{"compound": "Fe₂NiW", "space_group": "P4/mmm", "system": "under biaxial strain of +1.6% in the (001) plane, other dimensions fixed", "method": "PBEsol", "remark": "doubtful: the k-mesh, or the interpolation on it, may be too coarse", "magnetocrystalline anisotropy (positive for an easy axis) [meV/atom]": 0.112, "magnetocrystalline anisotropy per volume (positive for an easy axis) [MJ/m³]": 1.519}
{"compound": "MnS₂Te", "space_group": "R3̄m", "system": "+1% biaxial strain parallel to (0001)", "method": "LDA", "remark": "doubtful", "magnetocrystalline anisotropy (positive for an easy axis) [meV/atom]": -0.180}
{"compound": "TaMnPt6", "space_group": "P4/mmm", "method": "PBEsol", "remark": "doubtful", "magnetocrystalline anisotropy (positive for an easy axis) [meV/atom]": 0.083, "magnetocrystalline anisotropy per volume (positive for an easy axis) [MJ/m³]": 0.886}
{"compound": "Co₃Hf₂Mn", "space_group": "R3̄m", "method": "PBEsol", "remark": "doubtful", "magnetocrystalline anisotropy (positive for an easy axis) [meV/atom]": -0.255, "magnetocrystalline anisotropy per volume (positive for an easy axis) [MJ/m³]": -3.104}